formula, case, functional, remark, result
surface reaction Ir(CH2CHCH2)2* + O* ⟶ Ir(CH2CHCH2)(CH2CCH2)* + OH* on the Ir(211) slab, -, harmonic transition-state theory on RPBE//rev-vdW-DF2, -, "base-10 logarithm of the per-site forward rate constant in s⁻¹ at 200 °C and unit coverages -6.5; base-10 logarithm of the per-site forward rate constant in s⁻¹ at 300 °C and unit coverages -3.3; base-10 logarithm of the per-site forward rate constant in s⁻¹ at 400 °C and unit coverages -1.0; log10(k_rev/s⁻¹) at 300 °C, per site at unit coverages -4.1"
wurtzite AlN doped with 8.33% Dy on the cation sites, "0 GPa, Al44Dy4N48 quasirandom supercell, single configuration", HSE06 on r2SCAN+rVV10 geometries, this method missed its lab check; 4f levels left out, theoretical Eg (counting any defect levels) 4.9 eV